{"compound": "NdRh3B (neodymium rhodium boride)", "space_group": "Pm-3m, cubic", "method": "CHGNet 0.3.0 (machine-learned potential)", "polycrystalline longitudinal sound velocity [km s⁻¹]": 4.343, "polycrystalline shear wave velocity [km s⁻¹]": 1.639, "Debye temperature Θ_D from the average sound velocity [K]": 222.0}
{"compound": "Mg-Ti-Ir-Al compound MgTiIrAl", "space_group": "F-43m, cubic", "method": "PET-OMat-S (machine-learned potential)", "polycrystalline longitudinal sound velocity [km s⁻¹]": 5.497, "polycrystalline shear wave velocity [km s⁻¹]": 2.932, "Debye temperature Θ_D from the average sound velocity [K]": 393.0}
{"compound": "KNiCl3 (potassium nickel chloride)", "space_group": "Pm-3m, cubic", "system": "fixed KHgCl3 cell", "method": "SevenNet-l3i5 (machine-learned potential)", "polycrystalline longitudinal sound velocity [km s⁻¹]": 3.427, "polycrystalline shear wave velocity [km s⁻¹]": 1.802, "Debye temperature Θ_D from the average sound velocity [K]": 192.1}
{"compound": "GdCoC2 (gadolinium cobalt carbide)", "space_group": "Cc, monoclinic", "method": "r²SCAN", "polycrystalline longitudinal sound velocity [km s⁻¹]": 6.068, "polycrystalline shear wave velocity [km s⁻¹]": 3.350, "Debye temperature Θ_D from the average sound velocity [K]": 482.3}
{"compound": "CdCu3O4 (cadmium copper oxide)", "space_group": "Pm-3n, cubic", "method": "SevenNet-l3i5 (machine-learned potential)", "polycrystalline longitudinal sound velocity [km s⁻¹]": 5.631, "polycrystalline shear wave velocity [km s⁻¹]": 2.516, "Debye temperature Θ_D from the average sound velocity [K]": 380.2}
{"compound": "W-Cr-Al compound WCr4Al", "space_group": "F-43m, cubic", "method": "PET-OMat-S (machine-learned potential)", "polycrystalline longitudinal sound velocity [km s⁻¹]": 6.410, "polycrystalline shear wave velocity [km s⁻¹]": 3.300, "Debye temperature Θ_D from the average sound velocity [K]": 469.2}
{"compound": "Ga4As3Bi", "space_group": "P-43m, cubic", "method": "r²SCAN", "polycrystalline longitudinal sound velocity [km s⁻¹]": 4.291, "polycrystalline shear wave velocity [km s⁻¹]": 2.487, "Debye temperature Θ_D from the average sound velocity [K]": 281.5}
{"compound": "Ti-Al compound Ti3Al", "space_group": "Pm-3n, cubic", "lab value": "Ti0.75Al0.25 (alloy, α2): Debye temperature = 495 K (calorimetric, low-temperature calorimetry)", "method": "HSE", "polycrystalline longitudinal sound velocity [km s⁻¹]": 6.628, "polycrystalline shear wave velocity [km s⁻¹]": 3.487, "Debye temperature Θ_D from the average sound velocity [K]": 454.8}
{"compound": "V3PtN (vanadium platinum nitride)", "space_group": "Pm-3m, cubic", "method": "MACE-MPA-0 (machine-learned potential)", "polycrystalline longitudinal sound velocity [km s⁻¹]": 6.207, "polycrystalline shear wave velocity [km s⁻¹]": 3.211, "Debye temperature Θ_D from the average sound velocity [K]": 465.8}
{"compound": "TiVFeCo", "space_group": "F-43m", "method": "MACE-MPA-0 (machine-learned potential)", "polycrystalline longitudinal sound velocity [km s⁻¹]": 5.573, "polycrystalline shear wave velocity [km s⁻¹]": 2.514, "Debye temperature Θ_D from the average sound velocity [K]": 363.9}
{"compound": "Y3AlN", "space_group": "Pm-3m", "method": "PET-OMat-S (machine-learned potential)", "polycrystalline longitudinal sound velocity [km s⁻¹]": 6.115, "polycrystalline shear wave velocity [km s⁻¹]": 3.814, "Debye temperature Θ_D from the average sound velocity [K]": 448.2}
{"compound": "Co-Au compound CoAu3", "space_group": "Pm-3m, cubic", "system": "fixed CoPt3 cell", "method": "EAM (force field)", "polycrystalline longitudinal sound velocity [km s⁻¹]": 4.313, "polycrystalline shear wave velocity [km s⁻¹]": 1.770, "Debye temperature Θ_D from the average sound velocity [K]": 247.8}
{"compound": "RhSi2 (rhodium silicide)", "space_group": "Fm-3m, cubic", "system": "fixed RhGe2 cell", "method": "PET-MAD-S 1.6 (machine-learned potential)", "polycrystalline longitudinal sound velocity [km s⁻¹]": 5.016, "polycrystalline shear wave velocity [km s⁻¹]": 1.925, "Debye temperature Θ_D from the average sound velocity [K]": 253.4}
{"compound": "PdSi (palladium silicide)", "space_group": "Pm-3m, cubic", "method": "GGA-PBEsol", "polycrystalline longitudinal sound velocity [km s⁻¹]": 5.133, "polycrystalline shear wave velocity [km s⁻¹]": 1.920, "Debye temperature Θ_D from the average sound velocity [K]": 270.2}
{"compound": "NbRuFeIn", "space_group": "F-43m", "method": "PET-OMat-S (machine-learned potential)", "polycrystalline longitudinal sound velocity [km s⁻¹]": 5.609, "polycrystalline shear wave velocity [km s⁻¹]": 2.942, "Debye temperature Θ_D from the average sound velocity [K]": 392.5}
{"compound": "PbO", "space_group": "Fm-3m", "method": "PET-OMat-S (machine-learned potential)", "polycrystalline longitudinal sound velocity [km s⁻¹]": 3.666, "polycrystalline shear wave velocity [km s⁻¹]": 1.871, "Debye temperature Θ_D from the average sound velocity [K]": 237.2}
{"compound": "Cu-Co compound CuCo5", "space_group": "Cmmm, orthorhombic", "method": "r²SCAN", "polycrystalline longitudinal sound velocity [km s⁻¹]": 5.854, "polycrystalline shear wave velocity [km s⁻¹]": 3.022, "Debye temperature Θ_D from the average sound velocity [K]": 453.8}
{"compound": "AlMo3", "space_group": "Fm-3m", "method": "PET-OMat-S (machine-learned potential)", "polycrystalline longitudinal sound velocity [km s⁻¹]": 5.829, "polycrystalline shear wave velocity [km s⁻¹]": 2.548, "Debye temperature Θ_D from the average sound velocity [K]": 343.5}
{"compound": "KBaP (potassium barium phosphide)", "space_group": "F-43m, cubic", "method": "PET-MAD-S 1.6+D3(BJ) (machine-learned potential)", "polycrystalline longitudinal sound velocity [km s⁻¹]": 3.695, "polycrystalline shear wave velocity [km s⁻¹]": 1.956, "Debye temperature Θ_D from the average sound velocity [K]": 197.0}
{"compound": "Y6In2N (yttrium indium nitride)", "space_group": "Fm-3m, cubic", "method": "MACE-MPA-0 (machine-learned potential)", "polycrystalline longitudinal sound velocity [km s⁻¹]": 4.381, "polycrystalline shear wave velocity [km s⁻¹]": 2.501, "Debye temperature Θ_D from the average sound velocity [K]": 280.4}
{"compound": "Si3Sb4", "space_group": "P-43m, cubic", "method": "PET-OMat-S (machine-learned potential)", "polycrystalline longitudinal sound velocity [km s⁻¹]": 3.987, "polycrystalline shear wave velocity [km s⁻¹]": 2.243, "Debye temperature Θ_D from the average sound velocity [K]": 242.8}
{"compound": "CdSe (cadmium selenide)", "space_group": "Fm-3m, cubic", "lab value": "CdSe (P63mc): longitudinal speed of sound = 3.86 km/s (single crystal, 300 K, piezoelectrically active mode), transverse speed of sound = 1.54 km/s (single crystal, 300 K, piezoelectrically active shear mode), Debye temperature = 180 K", "method": "rev-vdW-DF2", "polycrystalline longitudinal sound velocity [km s⁻¹]": 3.907, "polycrystalline shear wave velocity [km s⁻¹]": 2.070, "Debye temperature Θ_D from the average sound velocity [K]": 241.7}
{"compound": "BaGe2 (barium germanide)", "space_group": "I4/mmm, tetragonal", "method": "GGA-PBEsol", "polycrystalline longitudinal sound velocity [km s⁻¹]": 3.566, "polycrystalline shear wave velocity [km s⁻¹]": 1.858, "Debye temperature Θ_D from the average sound velocity [K]": 211.3}
{"compound": "Li-Ti-Ir-Sn compound LiTiIrSn", "space_group": "F-43m, cubic", "system": "fixed LiHfIrSn cell", "method": "PET-OMat-S (machine-learned potential)", "polycrystalline longitudinal sound velocity [km s⁻¹]": 4.385, "polycrystalline shear wave velocity [km s⁻¹]": 2.361, "Debye temperature Θ_D from the average sound velocity [K]": 306.2}
{"compound": "Sc-Hf-Ga compound ScHfGa4", "space_group": "F-43m, cubic", "method": "PET-OMAD-S (machine-learned potential)", "polycrystalline longitudinal sound velocity [km s⁻¹]": 4.709, "polycrystalline shear wave velocity [km s⁻¹]": 2.818, "Debye temperature Θ_D from the average sound velocity [K]": 363.6}
{"compound": "half-Heusler TiPtSn", "method": "MACE-MPA-0 (machine-learned potential)", "polycrystalline longitudinal sound velocity [km s⁻¹]": 4.440, "polycrystalline shear wave velocity [km s⁻¹]": 2.204, "Debye temperature Θ_D from the average sound velocity [K]": 270.7}
{"compound": "B3AlNP3", "space_group": "Amm2, orthorhombic", "method": "r²SCAN", "polycrystalline longitudinal sound velocity [km s⁻¹]": 10.88, "polycrystalline shear wave velocity [km s⁻¹]": 6.827, "Debye temperature Θ_D from the average sound velocity [K]": 984.2}
{"compound": "Ir7Sn", "space_group": "Fm-3m", "method": "GFN1-xTB (tight binding)", "polycrystalline longitudinal sound velocity [km s⁻¹]": 4.436, "polycrystalline shear wave velocity [km s⁻¹]": 2.532, "Debye temperature Θ_D from the average sound velocity [K]": 340.7}
{"compound": "MnGeSb2O8", "space_group": "Cmmm, orthorhombic", "method": "GGA-PBEsol", "remark": "not the ground state", "polycrystalline longitudinal sound velocity [km s⁻¹]": 6.871, "polycrystalline shear wave velocity [km s⁻¹]": 3.545, "Debye temperature Θ_D from the average sound velocity [K]": 529.2}
{"compound": "V-Co compound VCo2", "space_group": "Fd-3m, cubic", "method": "MACE-MPA-0 (machine-learned potential)", "polycrystalline longitudinal sound velocity [km s⁻¹]": 5.955, "polycrystalline shear wave velocity [km s⁻¹]": 3.287, "Debye temperature Θ_D from the average sound velocity [K]": 480.6}
{"compound": "Ti-Ru-Rh-In compound TiRuRhIn", "space_group": "F-43m, cubic", "method": "PET-OMat-S (machine-learned potential)", "polycrystalline longitudinal sound velocity [km s⁻¹]": 5.492, "polycrystalline shear wave velocity [km s⁻¹]": 2.908, "Debye temperature Θ_D from the average sound velocity [K]": 386.3}
{"compound": "perovskite-type Mn4C", "space_group": "Pm-3m, cubic", "method": "SevenNet-l3i5 (machine-learned potential)", "polycrystalline longitudinal sound velocity [km s⁻¹]": 5.008, "polycrystalline shear wave velocity [km s⁻¹]": 3.110, "Debye temperature Θ_D from the average sound velocity [K]": 463.6}